DFT results

Zr3Pd3PtAs4 (Cm)
functional: r²SCAN
CBM effective mass: 0.46 m₀

trigonal Cs$_2$SiH$_6$ (P-3m1, trigonal)
functional: HSE06
a-axis length: 5.826 angstrom
lattice constant c: 5.085 angstrom
theoretical density: 3.332 g/cm³
average nearest-neighbor distance: 1.912 angstrom
shortest interatomic distance: 1.611 angstrom

orthorhombic Sn$_2$SSe$_2$Te(110) (Imm2, orthorhombic), 16.3 Å thick layer
functional: HSE06
WF: 4.81 eV

orthorhombic Sc$_4$Sb$_3$Se (Pmm2, orthorhombic), neutral vacancy on the Se sublattice, 32-atom supercell, referenced to the pure elements
functional: SOGGA
remark: doubtful: it includes the strain energy of another functional's geometry
energy of formation: 4.62 eV

Y4TeS4 (P-1)
functional: BEEF-vdW
near-Fermi-level density of states (DOS, window half-width ≈ 0.4 eV): 0.394 states/eV per atom

ZrNiGe (P4/nmm)
functional: BLYP
near-Fermi-level density of states (DOS, window half-width ≈ 0.4 eV): 0.593 states/eV per atom

rock-salt InSe (Fm-3m)
functional: r²SCAN
near-Fermi-level density of states (DOS, window half-width ≈ 0.4 eV): 0.434 states/eV per atom

orthorhombic V$_5$Ge (Cmmm, orthorhombic)
functional: HSE06
computed band gap: 0.00 eV

tetragonal Cs$_2$Ca$_2$AsSb (P4mm, tetragonal)
functional: r²SCAN
a-axis length: 5.316 angstrom
lattice constant c: 8.602 angstrom
theoretical density: 3.706 g/cm³
average nearest-neighbor distance: 3.319 angstrom
average nearest-neighbor distance around As (CN = 4): 3.003 angstrom

MAX-phase Ti$_2$GaN, W atom occupying a Ti lattice site, site fraction 1/16
functional: HSE06
near-Fermi-level density of states (DOS, window half-width ≈ 0.4 eV): 0.317 states/eV per atom

Sr2CaPd3Sb4 (C222), In substituting for Pd (8-fold site), 1 in 9
functional: rev-vdW-DF2
remark: doubtful: it includes the strain energy of another functional's geometry
energy of substitution: 0.31 eV

hexagonal Zr$_6$RhAl$_2$ (P-62m, hexagonal), Ge atom occupying an Al lattice site, site fraction 1/6
functional: mBEEF
remark: doubtful: it includes the strain energy of another functional's geometry
energy of substitution: -0.91 eV

monoclinic Gd$_3$SbO$_3$ (C2/m, monoclinic), Ba atom occupying a Gd lattice site (site 2 of 3), Ba doping level: 8.33%
functional: HSE06
remark: not the ground state; doubtful: the k-mesh, or the interpolation on it, may be too coarse
total magnetization of the cell: 76 μ_B

tetragonal Tl$_2$MnBrCl$_5$ (I4mm, tetragonal)
functional: LDA
harmonic mean of the directional hole effective masses: 0.656 m₀
max. atomic spin moment m$_s$: 2.646 μ_B
magnetocrystalline anisotropy K per atom (K > 0 for an easy axis): -0.033 meV/atom
MCA energy density (+ easy axis, − easy plane): -0.228 MJ/m³
orbital part of the moment on the most strongly magnetic element: 0.003 μ_B
ΔE$_{mix}$ vs. Fm-3m Tl$_2$MnBr$_6$ and Fm-3m Tl$_2$MnCl$_6$: 1.709 meV/atom

trigonal Ga$_8$P$_3$As$_2$Sb$_3$ (P3m1, trigonal), neutral antisite Ga on the Sb sublattice (site 3 of 3), 48-atom supercell, referenced to the pure elements
functional: r²SCAN+rVV10
remark: doubtful
energy of formation: 0.67 eV

tetragonal Cs$_2$NiBrCl$_5$ (I4mm, tetragonal), I atom occupying a Cl lattice site (site 1 of 2), I doping level: 20%
functional: r²SCAN
remark: doubtful
reflectivity R(λ = 589 nm): 19.61 %
n at 589 nm: 1.648
optical extinction coefficient at a wavelength of 589 nm: 1.090

tetragonal Hf$_3$Ru$_2$Ir (P4/mmm, tetragonal), neutral vacancy on the Hf sublattice (next to 8 Ru), 24-atom host supercell
functional: PBEsol
near-Fermi-level density of states (DOS, window half-width ≈ 0.4 eV): 0.311 states/eV per atom

tetragonal B$_3$N$_2$As (I-4m2, tetragonal)
functional: PBEsol+D3(BJ)
computed minimum direct band gap: 0.966 eV

orthorhombic PbSnTeS (Pmmm, orthorhombic)
functional: SevenNet-0 (machine-learned potential)
modulus of rigidity (Hill average): 15.93 GPa
Young's modulus E in the Hill approximation: 42.28 GPa
ω$_{max}$(Γ) of the simulation cell: 92.18 cm-1
ν$_{VRH}$: 0.327
longitudinal sound velocity v$_l$ (polycrystalline): 3.053 km/s
aggregate shear-wave velocity V$_S$: 1.549 km/s

tetragonal MnPd$_4$Cu$_3$ (P4/mmm, tetragonal)
functional: r²SCAN
remark: not the ground state
near-Fermi-level density of states (DOS, window half-width ≈ 0.4 eV): 0.358 states/eV per atom
spin polarisation of the electronic states near the Fermi level: -0.43 %
max. atomic spin moment m$_s$: 4.226 μ_B

Ag7Cu2 (P-3m1), (10-10) surface, 9.8 Å film
functional: HISS
WF: 4.16 eV

SrSnS2 (P21/m), (010) surface, 8.3 Å film
functional: PBEsol+D3(BJ)
computed minimum direct band gap: 1.272 eV

tetragonal Ba$_8$Mg (I4/mmm, tetragonal)
functional: r²SCAN
V/N: 58.9 Å³ per atom

orthorhombic Sr$_7$Pd$_2$Ag$_2$ (Imm2, orthorhombic)
functional: PBEsol
near-Fermi-level density of states (DOS, window half-width ≈ 0.4 eV): 0.597 states/eV per atom

monoclinic Zr$_2$Ti$_3$Si$_4$ (P2$_1$/c, monoclinic), In atom occupying a Si lattice site (next to 1 Si, 5 Ti and 3 Zr), site fraction 1/16
functional: OFR2
remark: doubtful: it includes the strain energy of another functional's geometry
energy of substitution: 2.31 eV

InGaAl2B2P6 (P1)
functional: SCAN
remark: doubtful: it includes the strain energy of another functional's geometry
ΔE$_{mix}$ vs. Cm InAlBP$_3$ and Cm GaAlBP$_3$: 6.524 meV/atom

hexagonal TeO$_3$ (P6$_3$22, hexagonal), neutral H interstitial, 48-atom supercell, O-rich conditions
functional: LDA
remark: doubtful: it includes the strain energy of another functional's geometry
energy of formation: -1.65 eV

trigonal CsPbIrH$_6$ (P3m1, trigonal)
functional: r²SCAN0
computed width of the largest electronic gap close to E$_F$: 3.954 eV
computed gap between the highest occupied and lowest unoccupied levels: 3.954 eV

trigonal ZnC (P-3m1, trigonal), neutral vacancy on the C sublattice, 36-atom host supercell
functional: rVV10
remark: doubtful
near-Fermi-level density of states (DOS, window half-width ≈ 0.4 eV): 0.221 states/eV per atom

orthorhombic Zn$_2$SSe (Pmc2$_1$, orthorhombic), neutral vacancy on the Zn sublattice (site 1 of 4), 32-atom host supercell
functional: r²SCAN+D4
remark: doubtful: the moment doesn't fit the electron count, so bands are partly filled on this k-mesh
total magnetization of the cell: 1.362 μ_B
max. atomic spin moment m$_s$: 0.224 μ_B

monoclinic CuSO$_4$ (P2$_1$/m, monoclinic), atomically thin sheet, layer count 3
functional: HLE17
remark: not the ground state
magnetic moment: 0.17 Bohr magnetons per atom

V3Sn (P4/mmm), neutral V-on-Sn antisite, 32-atom cell
functional: OFR2
near-Fermi-level density of states (DOS, window half-width ≈ 0.4 eV): 0.987 states/eV per atom